hydroxylated α-cristobalite SiO₂(101) (single silanols, 4.9 OH/nm²), band of the bend of OH bonded to Si (the higher in wavenumber of 2 such; one mode per cell) at the reacting site before the step O-Ru(C5H5)* + H2O → O-Ru(OH)* + CpH (earlier: RuCp2 binds at O-H and loses Cp as CpH), 1.6 nm² cell / r2SCAN+rVV10 (remark: such values missed their lab check in r2SCAN+rVV10) / harmonic frequency 1046 1/cm